First-principles data

Calculations on CuAgAl<sub>2</sub>S<sub>4</sub> in I-4 with DFT-LDA (remark: doubtful: it includes the strain energy of another functional's geometry) yield a mixing energy relative to CuAlS<sub>2</sub> and AgAlS<sub>2</sub> in the I-42d structure of 9.458 meV per atom.